First-principles data

At the r2SCAN+rVV10 level, a C atom (bonded to 3 H and Hf, and to 2 Mo of the surface) of intact adsorbed HfCp2Me2 on pristine molybdenum (110) substrate (coverage 0.89 per nm²) (remark: partly dissociated, with a bond stretched by over 18%; at best metastable, as a reacted form is lower) shows a d_min(C–H) of 1.10 Å, a largest bond length d(C–H) of 1.14 Å, a C–Hf bond length of 2.56 Å, a closest C–Mo contact distance to the surface of 2.31 Å, a length of the longest bond from carbon to surface molybdenum of 2.50 Å and a height above the topmost non-hydrogen atom of the adsorbate-free surface of 2.0 Å.

At the r2SCAN+rVV10 level, 1,2-ethanedithiol adsorbed on clean (111) surface of copper (0.88 nm² cell) shows a minimum S(molecule)–Cu(surface) distance of 2.34 Å and a total Bader charge of the adsorbed molecule of 0.10 e.